DFT results

Q: What does DFT (r2SCAN) give for intermetallic Na2TmHg2Tl3 (Cmcm, No. 63)?
A: The formation energy is -0.24 eV/atom.